DFT results

Q: What does r²SCAN+U give for Cu2Mn3Ti(PO4)6 in P1?
A: The magnetic moment is 0.25 μB/atom.

Task: estimate the r2SCAN result for rhombohedral NaSr3PdO6 in R-3c.
Answer: magnetic moment 0.09 μB/atom

Task: estimate the r2SCAN result for half-Heusler TiNiSb.
Answer: magnetic moment 0.00 μB/atom

Task: estimate the r²SCAN+U+rVV10 result for tetragonal Cs2MnCl2F2 in I4/mmm.
Answer: magnetic moment 0.00 μB/atom

Q: What does r2SCAN give for trigonal La3CuAl2O9 in P-3m1?
A: The magnetic moment is 0.00 μB/atom.

Q: What does r²SCAN+rVV10 give for rhombohedral Na2GaPuBr6 in R3?
A: The magnetic moment is 0.50 μB/atom.

Q: What does r2SCAN give for orthorhombic ScCo2Ga3 in Cmcm?
A: The magnetic moment is 0.00 μB/atom.

Task: estimate the r2SCAN result for Ti2TaZn in P4/mmm.
Answer: magnetic moment 0.00 μB/atom